First-principles data

When ordered Sn0.5Si0.25Ge0.25Se2 in P-1 (under an applied pressure of 4 GPa) is calculated with PBEsol, the first-shell Se bond distance (max.) is 2.913 angstrom and the volume strain ε_V is -8.114 %.
When ordered CdS0.75Se0.25 in C2/m (-1% (001) biaxial strain) is calculated with r2SCAN, the first-shell Se bond distance (max.) is 2.813 angstrom and the out-of-plane strain normal to (001) is 0.854 %.
When SbVSe2Te2 in P2/m (+2% (100) biaxial strain) is calculated with PBEsol, the first-shell Se bond distance (max.) is 2.797 angstrom and the out-of-plane strain normal to (100) is -2.462 %.
When ordered In0.75Ga0.25Se in Pm (-3.6% uniaxial strain parallel to [100]) is calculated with PBE+D3(BJ), the first-shell Se bond distance (max.) is 2.654 angstrom and the average transverse strain is 0.992 %.